| crystal | symmetry | case | method | defect formation energy at mid-gap [eV] |
|---|---|---|---|---|
| CuS2Y | Pnma | H interstitial (H(i)), in the growth that favours it most | r2SCAN with HSE06 band edges | 1.64 |
| low-temperature Ag7PS6 argyrodite | - | substitutional Br on the S site (Br(S)), site 4a at 0.97 0.97 0.97, in the growth that favours it most | r2SCAN with HSE06 band edges | 0.27 |